## amorphous In-Ga oxide (In:Ga = 2:1), In atom (bonded to 5 O; 3.10 Å from the defect) at interstitial H (charge +1; as a hydroxyl; nearest metals Ga at 2.5 Å, Ga at 2.6 Å, In at 2.7 Å, In at 2.8 Å and In at 2.9 Å)
DFT (r2SCAN) results
remark: such values missed their lab check, which had only other elements; a learned potential made the glass
quadrupole coupling constant C_Q of ¹¹⁵In: -293 MHz
electric field gradient asymmetry parameter: 0.57

## amorphous SiO2 with 4.1 OH per nm², band of the antisymmetric C-H stretch of CH3 bonded to Si (4 modes per cell) at the reacting site after the step O-H* + O-SiMe2(NMe2)* → (O)2SiMe2* + HNMe2 (earlier: SiMe2(NMe2)2 binds at O-H and loses NMe2 as HNMe2), 1.5 nm² cell
DFT-PBEsol results
remark: not checked against measurements; one small patch, and a learned potential made the glass; the product may have lower forms; rough, from few k-points
infrared intensity per cell, sum of the two in-plane polarizations: 3.9 km/mol